SCAN predicts that the barium yttrium silver telluride BaYAgTe₃ [Cmcm] (remark: doubtful: it includes the strain energy of another functional's geometry) has an energy of formation of -1.43 eV per atom.

SevenNet-l3i5 (machine-learned potential) predicts that the titanium manganese cobalt arsenide Ti₂MnCo₆As₆ [R3̄] has an energy of formation of -0.37 eV per atom.

r2SCAN+rVV10 gives Mo₂SeTe₃ [P2/m] an energy of formation of -0.41 eV per atom.

vdW-DF3-opt1 predicts that Nb2Ir9Rh [P4/mmm] (remark: doubtful: it includes the strain energy of another functional's geometry) has an energy of formation of -0.39 eV per atom.